DFT results

Zr2PtAu3 (space group P4mm) by r2SCAN -> D(E$_F$) with spin-orbit interaction 0.31 per eV per atom
Co$_3$Fe$_{13}$ (space group P4/mmm) by r2SCAN -> formation energy from the elements -0.1 eV per atom